DFT results

orthorhombic AlO₂H(100)/monoclinic alumina(100) junction by r2SCAN+rVV10 -> work of separation 0.583 J/m², shortest distance across 2.03 Å, interface dipole -1.21 eV